When a two-dimensional crystal of SnAt2 (P63mc) (layer count 1) is calculated with HSE06 hybrid DFT, the ionization potential is 5.83 eV. We ran r2SCAN meta-GGA on the (100) facet of stannite Ag2CdGeSe4 (5.9 Å slab) and found that its ionization potential is 5.75 eV. We ran HSE06 hybrid DFT on the (110) surface of MgCdSSe (P4/mmm) (10.9 Å film) and found that its ionization potential is 5.42 eV. We ran HSE06 hybrid DFT on the (100) facet of Na3GaI4 (I4/mmm) (6.4 Å slab) and found that its ionization potential is 5.52 eV.